- TaNbRh4Al6 [I4/mmm]: r2SCAN volume 14.3 Å³/atom
- WMoRh₂ [No. 65]: MS2 volume 14.5 Å³/atom
- Pt₂Cu₃ [No. 166], -2.4% biaxial strain in the (0001) plane: SevenNet-l3i5 (machine-learned potential) lowest optical phonon at the zone centre (negative if imaginary) 42.56 cm⁻¹
- Hg₅S₂Se₂Te [No. 119]: Stillinger-Weber (force field) volume 27.9 Å³/atom